Calculated properties

formula  space group  functional  average volume per atom [A^3/atom]
orthorhombic CoNiSn₂  Pmma  r2SCAN meta-GGA  17.1